compound, case, theory, remark, static permittivity perpendicular to c (at fixed strain), static permittivity along c (at fixed strain)
wz-ZnO with a cation-site Cd concentration of 8.33%, "(0001) film at +1% biaxial strain, one quasi-random Zn44Cd4O48 cell", r2SCAN+rVV10, not checked against measurements, 9.20, 10.13